{"compound": "nitrogen at the coincidence-lattice interface of copper (111) with the oxygen-terminated (0001) face of α-quartz SiO2", "system": "substituting at the Cu site of greatest compression, areal density one solute per 0.66 nm², 4:1 cell matching, rotation angle 0°, SiO2 in-plane strains of 2.8% and 2.8%", "method": "DFT (r2SCAN)", "remark": "not checked against measurements; an idealized interface, with no sites tried inside the SiO2; the solute relaxes over 1 Å off that site", "segregation energy relative to an interstitial site in bulk Cu (negative = favorable segregation) [eV]": 0.14}
{"compound": "N at the Σ13 symmetric tilt grain boundary of fcc Cu with boundary plane (320) and tilt axis [001]", "system": "solute concentration at the boundary of 1 atom/0.69 nm²", "method": "DFT (r2SCAN)", "remark": "this method missed its lab check", "segregation energy at the most stable site, relative to an interstitial site in bulk Cu (negative = favorable segregation) [eV]": -0.78}
{"compound": "H at the coincidence interface of Cu(111) with bcc Ta(110)", "system": "most stable interstitial site, one solute atom per 0.78 nm², matched at 14:10 surface cells, rotated by 10.2°, Ta strained by 3.1% and -2.7%", "method": "DFT (r2SCAN)", "remark": "not checked against measurements; an idealized interface, with no sites tried inside the Ta", "segregation energy relative to an interstitial site in bulk Cu (negative = favorable segregation) [eV]": -0.78}
{"compound": "H at the coincidence interface of Cu(111) with Si-terminated 3C-SiC(111)", "system": "most stable interstitial site, one solute atom per 0.72 nm², matched at 13:9 surface cells, rotated by 13.9°, SiC strained by -1.4% and -1.4%", "method": "DFT (r2SCAN)", "remark": "not checked against measurements; an idealized interface, with no sites tried inside the SiC", "segregation energy relative to an interstitial site in bulk Cu (negative = favorable segregation) [eV]": -0.15}
{"compound": "C at the coincidence-site-lattice (CSL) interface of Cu(111) and trigonal Ta2N(0001) with Ta termination", "system": "one impurity atom per 0.72 nm², near-coincidence match of 13:9 surface cells, in-plane rotation 13.9°, misfit accommodated by straining Ta2N -1.2% and -1.2%", "method": "RPBE", "remark": "not checked against measurements; an idealized interface, with no sites tried inside the Ta2N", "segregation energy at the most stable site, relative to an interstitial site in bulk Cu (negative = favorable segregation) [eV]": -1.94}
{"compound": "O at the coincidence interface of Cu(111) with Al-terminated α-Al2O3(0001)", "system": "substituting on the most compressed Cu site, one solute atom per 0.72 nm², matched at 13:4 surface cells, rotated by 13.9°, Al2O3 strained by -4.2% and -4.2%", "method": "DFT (r2SCAN)", "remark": "not checked against measurements; an idealized interface, with no sites tried inside the Al2O3; the cell's two interfaces act on each other across the thin layer; the solute relaxes over 1 Å off that site", "segregation energy relative to an interstitial site in bulk Cu (negative = favorable segregation) [eV]": -2.44}
{"compound": "hydrogen at the coincidence-lattice interface of copper (111) with the (0001) face of β-phase Si3N4", "system": "one impurity atom per 0.50 nm², near-coincidence match of 9:1 surface cells, in-plane rotation 0°, misfit accommodated by straining Si3N4 -0.3% and -0.3%", "method": "DFT (r2SCAN)", "remark": "not checked against measurements; an idealized interface, with no sites tried inside the Si3N4", "segregation energy at the most stable site, relative to an interstitial site in bulk Cu (negative = favorable segregation) [eV]": -0.46}
{"compound": "O at the coincidence interface of Cu(111) with Ta-terminated rock-salt TaN(111)", "system": "one solute atom per 0.72 nm², matched at 13:9 surface cells, rotated by 13.9°, TaN strained by -2.3% and -2.3%", "method": "RPBE", "remark": "not checked against measurements; an idealized interface, with no sites tried inside the TaN; the partner has distorted", "segregation energy at the most stable site, relative to an interstitial site in bulk Cu (negative = favorable segregation) [eV]": -2.88}